- HCHO* → HCO* + H* step on an Rh(111) slab with 2.5 Me-amd per nm² already adsorbed, 1.57 nm² cell, Me-amd: N,N'-dimethylacetamidinate: r2SCAN+rVV10//rev-vdW-DF2 (remark: the same calculation in rev-vdW-DF2 missed its lab check on clean surfaces' barriers; the slab's lower magnetic state isn't used; the clean surface's cell may differ in width) ΔEa,app (covered − clean), with gas-phase reference states -0.12 eV
- CH₃CH(CH₃)OH* → CH₃CH(CH₂)OH* + H* step on the (0001) facet of Ru precovered with 1.3 DMBD per nm², 1.59 nm² cell, dmbd: 2,3-dimethylbutadiene: r2SCAN+rVV10//rev-vdW-DF2 (remark: the same calculation in rev-vdW-DF2 missed its lab check on clean surfaces' barriers; the clean surface's cell may differ in width) ΔEa,app (covered − clean), with gas-phase reference states 0.31 eV